1. CdI2-type magnesium iodide, under biaxial strain of +2.4% in the (0001) plane, other dimensions fixed: PBE+D3(BJ) orientationally averaged effective hole mass (harmonic average) 0.645 mₑ, strain energy per atom 6.972 meV per atom, average in-plane normal stress (+ tensile, − compressive) 1.347 GPa
2. InAlO2 [I4mm], at 8 GPa: r2SCAN+D3(BJ) calculated band-gap energy 2.95 eV
3. epsilon-Ag3Sn [Pmmn], -1.5% biaxial strain in the (001) plane: PET-OMAD-S (machine-learned potential) strain energy per atom 2.986 meV per atom, average in-plane normal stress (+ tensile, − compressive) -1.719 GPa
4. Sc3Al2InN6 [P1], P1 atomic arrangement: r2SCAN D_calc 5.003 g/cm³, average nearest-neighbor distance 2.097 angstrom, cell length a 5.377 angstrom, lattice constant b 6.916 angstrom, unit-cell edge length c 7.634 angstrom
5. HfSnO4 [Cmmm], +1.6% biaxial strain in the (010) plane: GW (G0W0@PBE) calculated band-gap energy 3.66 eV
6. sodium lanthanum titanate [I-42m], ε_[001] = -2.25%, uniaxial: PBEsol avg. transverse strain ε_T 0.698 %
7. InGa3TeSe3 [P3m1], +3% biaxial strain in the (0001) plane, other dimensions held: PBE+D3(BJ) average nearest-neighbor distance 2.575 angstrom, shortest Te–neighbor distance in the first coordination shell 2.793 angstrom, maximum first-shell Te–neighbour separation r_max 2.793 angstrom
8. Mg2Pb3S4Se [Imm2], +3% biaxial strain parallel to (001): PBEsol cell length a 4.077 angstrom, lattice constant b 5.957 angstrom, unit-cell edge length c 19.87 angstrom, D_calc 6.039 g/cm³, average nearest-neighbor distance 2.757 angstrom, shortest Pb–neighbor distance in the first coordination shell 2.821 angstrom
9. FeV2O3F6 [C2]: PBE+U largest local magnetic moment (spin contribution) 4.400 Bohr magnetons
10. Hf3Bi2S3 [P-62m]: LDA mean density of states in a window of roughly ±0.2 eV centred on E_F 0.261 states/eV per atom
11. In5P4As [R3m], -3% biaxial strain parallel to (0001): MACE-MPA-0 (machine-learned potential) V/N 26.2 A^3/atom
12. Cd4Bi6ICl [C2]: PET-OMat-S (machine-learned potential) polycrystalline shear modulus in the Voigt-Reuss-Hill approximation 5.05 GPa, E_VRH 13.61 GPa, isotropic Poisson ratio (VRH) 0.348, polycrystalline P-wave velocity 1.772 km/s, S-wave velocity of the polycrystalline material 0.855 km/s, Debye temperature from elastic constants 85.57 K